Simulation summary

According to HISS, oxygen-vacancy–nitrogen complex near the interface of an amorphous HfO2 film on amorphous InGa3Zn2O8 (a-HfO2 side of interface 1, d = 2.0 Å) (remark: one site in one model; includes a wider rearrangement of the stack; a lower state of another sort isn't counted; a lower structure may be missing; the defect moves or rebonds away from this site; not checked against measurements) has a passivation energy with respect to molecular N2 for E_F at midgap of amorphous InGa3Zn2O8 (exothermic < 0) of -0.43 eV and a passivation reaction energy at the midgap Fermi level of amorphous InGa3Zn2O8, NH3 consumed and 3/2 H2 formed (negative if exothermic) of 0.79 eV.